DD-PBE0 on HSE06 geometries gives a Ta-for-Si substitution (Ta_{Si}) in 4H-silicon carbide (4H polytype, charge -1, spin 1, on the quasi-cubic site of Si, about C3v symmetry, nucleus: Si with 4 C at 1.88 to 1.90 Å, 4.54 Å from the atom with the most spin, mean of 3 alike) a spin-up minus spin-down electron count in the atom's Voronoi cell of 0.003 electrons.
HSE06 gives a pair made of a Zr-for-Hf substitution and a Zr-for-Hf substitution (Zr_{Hf}–Zr_{Hf}) in HfO2 (hafnium oxide) [Pca21] (charge -1, spin 1/2, about C1 symmetry, nucleus: Hf with 7 O at 2.05 to 2.21 Å, 3.4 Å from the atom with the most spin) (remark: the electron may be partly the host's own) a spin-up minus spin-down electron count in the atom's Voronoi cell of 0.028 electrons and a d-orbital spin population in the atom's PAW sphere of 0.022 electrons.
r2SCAN on HSE06 geometries gives Cu on Zn's site next to Ga on Zn's site in wurtzite ZnO [P63mc] (charge +1, spin 1/2, about C1 symmetry, nucleus: Cu with 4 O at 1.91 to 2.20 Å, part of the defect and with the most spin) a spin-up minus spin-down electron count in the atom's Voronoi cell of 0.681 electrons.
DD-PBE0 on HSE06 geometries gives Ru on Al's site in wurtzite AlN [P63mc] (charge -1, spin 1, about C3v symmetry, nucleus: Al with 4 N at 1.85 to 1.92 Å, 2.92 Å from the atom with the most spin, mean of 3 alike) (remark: the ground state is unsure) a spin-up minus spin-down electron count in the atom's Voronoi cell of 0.001 electrons.
DD-PBE0 on HSE06 geometries gives a pair made of a Pt substitutional and an interstitial Li atom (Pt_{Si}–Li_{i}) in Si (silicon) (charge 0, spin 1/2, about C1 symmetry, nucleus: Si with 3 Si at 2.35 to 2.38 Å, 1 Pt at 2.36 Å and 1 Li at 2.67 Å, 2.36 Å from the atom with the most spin) (remark: the ground state is unsure) a spin-up minus spin-down electron count in the atom's Voronoi cell of 0.160 electrons.
PBEsol on HSE06 geometries gives an interstitial Ni atom (Ni_{i}) in alpha-alumina (charge +1, spin 1/2, about Ci symmetry, nucleus: Al with 6 O at 1.84 to 1.99 Å, 3.68 Å from the atom with the most spin, mean of 2 alike) a spin-up minus spin-down electron count in the atom's Voronoi cell of 0.002 electrons.
r2SCAN on HSE06 geometries predicts that a pair made of a La-for-Hf substitution and an O vacancy (La_{Hf}–V_{O}) in zircon-type hafnium silicate (charge -2, spin 1/2, about Cs symmetry, nucleus: Hf with 7 O at 2.10 to 2.28 Å, with the most spin) has a spin-up minus spin-down electron count in the atom's Voronoi cell of 0.386 electrons.
r2SCAN on HSE06 geometries predicts that a pair made of a C-for-As substitution and an As vacancy (C_{As}–V_{As}) in GaAs (gallium arsenide) (charge -1, spin 1/2, about C1 symmetry, nucleus: Ga with 3 As at 2.48 to 2.49 Å, with the most spin) (remark: this charge is never the stable one) has a spin-up minus spin-down electron count in the atom's Voronoi cell of 0.388 electrons.